Calculations on the mean line of the regular Si atoms inside the amorphous SiO2 in a stack of SiO2 on Si(111) with PBEsol on HSE06 geometries (remark: one small model of the interface; the frozen core made Si's shifts 12% too large in test molecules) yield a standard deviation of the initial-state Si 2p core-level shift across atoms of 0.15 eV.

Calculations on the mean line of the regular Si atoms inside the amorphous Si3N4 in a stack of amorphous Si3N4 with an amorphous Al2O3 overlayer with PBEsol on HSE06 geometries (remark: one small model of the interface; the frozen core made Si's shifts 12% too large in test molecules) yield a standard deviation of the initial-state Si 2p core-level shift across atoms of 0.44 eV.